Computed values

crystal, system, method, remark, result
amorphous Ga-Zn oxide (Ga:Zn = 1:5), "O atom (bonded to 2 Ga and 1 Zn; 2.88 Å from the defect) at an O vacancy (charge 0; the missing O was bonded to 1 Ga and 3 Zn; nearest metals Ga at 1.6 Å, Zn at 1.7 Å, Zn at 2.6 Å, Zn at 2.8 Å and Ga at 3.2 Å)", DFT-r2SCAN, such values missed their lab check; a learned potential made the glass, nuclear quadrupole coupling constant C_Q of ¹⁷O 5.62 MHz; EFG asymmetry parameter η 0.66
amorphous In-Ga-O with In:Ga = 1:5, "O atom (bonded to 3 Ga; 2.53 Å from the defect) at an O vacancy holding one H (charge -1; as H on metal; the missing O was bonded to 1 In and 2 Ga; nearest metals Ga at 1.3 Å, Ga at 2.0 Å, In at 2.2 Å, Ga at 3.5 Å and Ga at 3.6 Å)", HSE06 on r2SCAN geometries, "such values missed their lab check; a learned potential made the glass; metals trap two of the electrons, and in HSE06 such forms are almost never as stable as charge +1", nuclear quadrupole coupling constant C_Q of ¹⁷O 4.63 MHz
amorphous In-Ga-O with In:Ga = 1:2, "O atom (bonded to 1 In and 3 Ga at 1.93 to 2.15 Å), quenched, defect-free, sample ID 4", LAK on r2SCAN geometries, such values missed their lab check; a learned potential made the glass, nuclear quadrupole coupling constant C_Q of ¹⁷O 1.52 MHz
amorphous In-Ga oxide (In:Ga = 3:1), "O atom (bonded to 4 In; 2.80 Å from the defect) at an O vacancy (charge +2; the missing O was bonded to 3 In and 1 Ga; nearest metals In at 2.0 Å, In at 2.0 Å, Ga at 2.2 Å, In at 2.6 Å and Ga at 3.7 Å)", LAK on r2SCAN geometries, such values missed their lab check; a learned potential made the glass, nuclear quadrupole coupling constant C_Q of ¹⁷O 6.04 MHz
amorphous In-Ga oxide (In:Ga = 2:1), "O atom (bonded to 3 In; 3.61 Å from the defect) at an O vacancy (charge +2; the missing O was bonded to 2 In and 1 Ga; nearest metals In at 2.2 Å, In at 2.2 Å, Ga at 2.9 Å, In at 3.1 Å and Ga at 3.2 Å)", LAK on r2SCAN geometries, such values missed their lab check; a learned potential made the glass, nuclear quadrupole coupling constant C_Q of ¹⁷O 5.84 MHz
amorphous Ga-Zn-O with Ga:Zn = 2:1, "O atom (bonded to 3 Ga; 3.03 Å from the defect) at interstitial H (charge -1; as a hydroxyl; nearest metals Ga at 2.4 Å, Zn at 2.5 Å, Zn at 2.6 Å, Zn at 2.6 Å and Ga at 2.7 Å)", LAK on r2SCAN geometries, such values missed their lab check; a learned potential made the glass; metals trap two of the electrons; includes a lasting rearrangement of the glass, nuclear quadrupole coupling constant C_Q of ¹⁷O 5.35 MHz
amorphous Ga-Zn-O with Ga:Zn = 5:1, "O atom (bonded to 2 Ga and 1 Zn; 2.85 Å from the defect) at an O vacancy (charge 0; the missing O was bonded to 3 Ga; nearest metals Ga at 1.5 Å, Ga at 1.5 Å, Ga at 2.0 Å, Ga at 3.2 Å and Zn at 3.3 Å)", LAK on r2SCAN geometries, such values missed their lab check; a learned potential made the glass, nuclear quadrupole coupling constant C_Q of ¹⁷O 5.09 MHz
a-InGaZnO (In:Ga:Zn = 2:3:1), "O atom (bonded to 2 In and 1 Ga; 1.91 Å from the defect) at interstitial H (charge -1; as a hydroxyl; nearest metals Ga at 2.5 Å, In at 2.6 Å, In at 2.7 Å, In at 3.0 Å and In at 3.2 Å)", LAK on r2SCAN geometries, "such values missed their lab check; a learned potential made the glass; it may ionize in a larger cell; metals trap two of the electrons, and in HSE06 such forms are almost never as stable as charge +1", nuclear quadrupole coupling constant C_Q of ¹⁷O 3.34 MHz
a-InGaZnO (In:Ga:Zn = 10:1:1), "O atom (neighbours In at 2.07 Å (which has 5 O), In at 2.19 Å (5 O), In at 2.29 Å (5 O), In at 2.43 Å (6 O); 3.05 Å from the defect) at an O vacancy with one H 3.1 Å away (charge -1; as H on metal; the missing O was bonded to 4 In; the metals nearest to the vacant site are In at 1.7 Å, In at 1.9 Å, In at 2.2 Å, In at 3.1 Å and In at 3.7 Å)", LAK on r2SCAN geometries, "such values missed their lab check; a learned potential made the glass; it may ionize in a larger cell; metals trap two of the electrons, and in HSE06 such forms are almost never as stable as charge +1", nuclear quadrupole coupling constant C_Q of ¹⁷O 2.62 MHz; EFG asymmetry parameter η 0.66
a-InGaZnO (In:Ga:Zn = 5:1:6), "O atom (bonded to 1 In and 3 Zn; 3.08 Å from the defect) at an O vacancy with one H 3.7 Å away (charge -1; as H on metal; the missing O was bonded to 2 In and 2 Zn; the metals nearest to the vacant site are Zn at 1.8 Å, In at 2.0 Å, Zn at 2.3 Å, In at 2.7 Å and In at 3.4 Å)", DFT-r2SCAN, "such values missed their lab check; a learned potential made the glass; it may ionize in a larger cell; metals trap two of the electrons, and in HSE06 such forms are almost never as stable as charge +1", nuclear quadrupole coupling constant C_Q of ¹⁷O -1.52 MHz; EFG asymmetry parameter η 0.32
amorphous In-Ga-Zn oxide (In:Ga:Zn = 1:3:2), "O atom (bonded to 2 In and 1 Zn at 2.00 to 2.04 Å), defect-free, quenched sample 6", LAK on r2SCAN geometries, such values missed their lab check; a learned potential made the glass, nuclear quadrupole coupling constant C_Q of ¹⁷O 5.17 MHz
a-InGaZnO (In:Ga:Zn = 3:1:2), "O atom (bonded to 3 In and 1 Ga; 3.76 Å from the defect) at interstitial H (charge -1; as a hydroxyl; nearest metals Zn at 2.6 Å, In at 2.8 Å, Ga at 2.8 Å, In at 2.8 Å and Zn at 2.9 Å)", HSE06 on r2SCAN geometries, "such values missed their lab check; a learned potential made the glass; it may ionize in a larger cell; metals trap two of the electrons, and in HSE06 such forms are almost never as stable as charge +1", nuclear quadrupole coupling constant C_Q of ¹⁷O -2.73 MHz
amorphous In2O3, "O atom (bonded to 4 In at 2.13 to 2.46 Å), defect-free, quenched sample 7", LAK on r2SCAN geometries, "such values missed their lab check; a learned potential made the glass; the sign means little, as η is near 1", nuclear quadrupole coupling constant C_Q of ¹⁷O -1.98 MHz
a-InGaZnO (In:Ga:Zn = 3:2:1), "O atom (bonded to 2 In and 2 Ga at 1.89 to 2.31 Å), quenched, defect-free, sample ID 6", LAK on r2SCAN geometries, such values missed their lab check; a learned potential made the glass, nuclear quadrupole coupling constant C_Q of ¹⁷O 2.24 MHz
a-InGaZnO (In:Ga:Zn = 1:4:1), "O atom (bonded to 3 Ga; 3.52 Å from the defect) at an O vacancy holding one H (charge -1; as H on metal; the missing O was bonded to 2 Ga and 1 Zn; nearest metals Ga at 1.3 Å, Ga at 1.7 Å, Zn at 2.1 Å, Ga at 3.0 Å and Ga at 3.5 Å)", HSE06 on r2SCAN geometries, "such values missed their lab check; a learned potential made the glass; metals trap two of the electrons, and in HSE06 such forms are almost never as stable as charge +1", nuclear quadrupole coupling constant C_Q of ¹⁷O 6.40 MHz
amorphous In-Ga-Zn oxide (In:Ga:Zn = 1:2:1), "O atom (bonded to 1 In and 2 Ga; 2.71 Å from the defect) at an O vacancy (charge +2; the missing O was bonded to 2 In, 1 Ga and 1 Zn; nearest metals In at 2.3 Å, In at 2.5 Å, Ga at 2.5 Å, Zn at 2.5 Å and In at 3.3 Å)", DFT-r2SCAN, such values missed their lab check; a learned potential made the glass, nuclear quadrupole coupling constant C_Q of ¹⁷O 5.71 MHz; EFG asymmetry parameter η 0.49
a-InGaZnO (In:Ga:Zn = 3:1:1), "O atom (bonded to 3 In and 1 Ga at 1.84 to 2.48 Å), quenched, defect-free, sample ID 5", LAK on r2SCAN geometries, such values missed their lab check; a learned potential made the glass, nuclear quadrupole coupling constant C_Q of ¹⁷O 3.07 MHz
amorphous InGaZnO4 (cooled at 270 K/ps), "O atom (bonded to 2 In and 1 Ga; 3.90 Å from the defect) at an O vacancy with one H 4.0 Å away (charge +1; as H on metal; the missing O was bonded to 1 In and 2 Zn; the metals nearest to the vacant site are Zn at 1.8 Å, In at 2.2 Å, Zn at 2.3 Å, In at 2.8 Å and Ga at 3.1 Å)", DFT-r2SCAN, such values missed their lab check; a learned potential made the glass; includes a lasting rearrangement of the glass, nuclear quadrupole coupling constant C_Q of ¹⁷O 3.83 MHz; EFG asymmetry parameter η 0.31
amorphous Ga-Zn-O with Ga:Zn = 1:2, "O atom (bonded to 2 Ga and 2 Zn at 1.88 to 2.15 Å), quenched, defect-free, sample ID 7", r2SCAN with semicore states, such values missed their lab check; a learned potential made the glass, nuclear quadrupole coupling constant C_Q of ¹⁷O 3.71 MHz
amorphous In-Zn oxide (In:Zn = 1:5), "O atom (bonded to 2 In and 1 Zn; 3.88 Å from the defect) at interstitial H (charge -1; as H on metal; nearest metals Zn at 1.7 Å, Zn at 1.7 Å, Zn at 2.9 Å, Zn at 3.1 Å and Zn at 3.2 Å)", LAK on r2SCAN geometries, such values missed their lab check; a learned potential made the glass; usually not the lowest form at this charge, nuclear quadrupole coupling constant C_Q of ¹⁷O 4.09 MHz
amorphous In-Ga-Zn oxide (In:Ga:Zn = 1:3:6), "O atom (bonded to 1 Ga and 3 Zn; 3.43 Å from the defect) at an O vacancy (charge +2; the missing O was bonded to 1 In and 3 Zn; nearest metals Zn at 2.2 Å, Zn at 2.2 Å, Zn at 2.3 Å, In at 2.4 Å and Zn at 3.0 Å)", HSE06 on r2SCAN geometries, "such values missed their lab check; a learned potential made the glass; includes a lasting rearrangement of the glass; the sign means little, as η is near 1", nuclear quadrupole coupling constant C_Q of ¹⁷O -2.34 MHz
amorphous In-Zn oxide (In:Zn = 5:1), "O atom (bonded to 3 In and 1 Zn; 3.72 Å from the defect) at an O vacancy holding one H (charge +1; as H on metal; the missing O was bonded to 2 In and 1 Zn; nearest metals Zn at 1.9 Å, In at 2.2 Å, In at 2.5 Å, Zn at 3.2 Å and In at 3.2 Å)", DFT-r2SCAN, "such values missed their lab check; a learned potential made the glass; the sign means little, as η is near 1", nuclear quadrupole coupling constant C_Q of ¹⁷O -3.31 MHz; EFG asymmetry parameter η 0.92
a-InGaZnO (In:Ga:Zn = 2:1:2), "O atom (bonded to 1 In and 3 Zn at 1.95 to 2.10 Å), quenched, defect-free, sample ID 5", LAK on r2SCAN geometries, such values missed their lab check; a learned potential made the glass, nuclear quadrupole coupling constant C_Q of ¹⁷O 1.89 MHz
a-InGaZnO (In:Ga:Zn = 5:1:3), "O atom (bonded to 2 In and 2 Zn; 2.88 Å from the defect) at an O vacancy with one H 3.8 Å away (charge -1; as H on metal; the missing O was bonded to 1 Ga and 2 Zn; the metals nearest to the vacant site are In at 1.6 Å, In at 1.8 Å, Zn at 1.9 Å, Zn at 3.5 Å and In at 3.6 Å)", DFT-r2SCAN, "such values missed their lab check; a learned potential made the glass; it may ionize in a larger cell; metals trap two of the electrons, and in HSE06 such forms are almost never as stable as charge +1", nuclear quadrupole coupling constant C_Q of ¹⁷O 1.92 MHz; EFG asymmetry parameter η 0.30
amorphous In-Zn-O with In:Zn = 1:3, "O atom (bonded to 1 In and 3 Zn; 3.32 Å from the defect) at an O vacancy (charge +2; the missing O was bonded to 4 Zn; nearest metals Zn at 1.8 Å, Zn at 1.9 Å, Zn at 2.0 Å, Zn at 2.1 Å and Zn at 3.0 Å)", DFT-r2SCAN, such values missed their lab check; a learned potential made the glass, nuclear quadrupole coupling constant C_Q of ¹⁷O -3.43 MHz; EFG asymmetry parameter η 0.85
amorphous In-Zn-O with In:Zn = 1:1, "O atom (bonded to 1 In and 3 Zn; 3.02 Å from the defect) at an O vacancy (charge 0; the missing O was bonded to 1 In and 2 Zn; nearest metals Zn at 1.4 Å, Zn at 1.7 Å, In at 1.9 Å, Zn at 3.4 Å and Zn at 3.5 Å)", LAK on r2SCAN geometries, such values missed their lab check; a learned potential made the glass, nuclear quadrupole coupling constant C_Q of ¹⁷O -2.15 MHz
amorphous In-Zn oxide (In:Zn = 2:1), "O atom (neighbours In at 2.03 Å (which has 4 O), In at 2.05 Å (4 O), In at 2.17 Å (6 O); 2.59 Å from the defect) at an O vacancy (charge +2; the missing O was bonded to 4 In; nearest metals In at 2.4 Å, In at 2.5 Å, In at 2.5 Å, In at 2.7 Å and Zn at 3.5 Å)", HSE06 on r2SCAN geometries, such values missed their lab check; a learned potential made the glass, nuclear quadrupole coupling constant C_Q of ¹⁷O 3.95 MHz; EFG asymmetry parameter η 0.16
amorphous Ga2O3, "O atom (bonded to 3 Ga; 2.78 Å from the defect) at an O vacancy (charge 0; the missing O was bonded to 3 Ga; nearest metals Ga at 1.4 Å, Ga at 1.8 Å, Ga at 2.2 Å, Ga at 2.8 Å and Ga at 3.0 Å)", LAK on r2SCAN geometries, such values missed their lab check; a learned potential made the glass, nuclear quadrupole coupling constant C_Q of ¹⁷O 4.72 MHz
amorphous In-Zn-O with In:Zn = 1:2, "O atom (bonded to 2 In and 2 Zn at 1.93 to 2.30 Å) (the higher in coupling of 2 such), quenched, defect-free, sample ID 4", r2SCAN with semicore states, such values missed their lab check; a learned potential made the glass, nuclear quadrupole coupling constant C_Q of ¹⁷O 3.41 MHz
amorphous In-Ga-O with In:Ga = 1:1, "O atom (bonded to 4 In; 3.26 Å from the defect) at interstitial H (charge -1; as H on metal; nearest metals In at 1.8 Å, In at 2.1 Å, In at 3.1 Å, Ga at 3.3 Å and Ga at 3.3 Å)", HSE06 on r2SCAN geometries, such values missed their lab check; a learned potential made the glass; usually not the lowest form at this charge; includes a lasting rearrangement of the glass, nuclear quadrupole coupling constant C_Q of ¹⁷O 2.05 MHz